DFT results

r2SCAN+rVV10 gives the 16-cation-layer free-standing (210) slab of NaCl-type MgO (Fm-3m) (2 by 1 cell, each surface having taken up 4 H2O for every 39 Å²) (remark: not checked against measurements) a surface excess stress parallel to the cell edge of length 8.37 Å (positive values indicate tension) of 0.27 N/m, a surface stress τ transverse to the 8.37 Å unit-cell edge (τ > 0 tensile) of 0.18 N/m and an absolute off-diagonal component of the surface stress tensor, with one axis along the 8.37 Å cell edge of 0.02 N/m.